| Formula | Space group | System | Functional | Remark | Result |
|---|---|---|---|---|---|
| monoclinic HfO2 | P21/c | Nb on Hf's site, net spin 0 μB at charge +1 and 1 μB at charge 0 | HSE06 | - | mass-weighted displacement ΔQ between the charge states (+1/0) 1.36 amu^½ Å; largest displacement of an atom between the charge states (+1/0) 0.10 Å |
| diamond cubic Si | No. 227 | Au-F pair (Au_Si–F_i), net spin 0 μB at charge +2 and 1 μB at charge +1 | DD-r²SCAN | it has rearranged away from the named sites | mass-weighted displacement ΔQ between the charge states (+2/+1) 2.36 amu^½ Å; largest displacement of an atom between the charge states (+2/+1) 0.14 Å |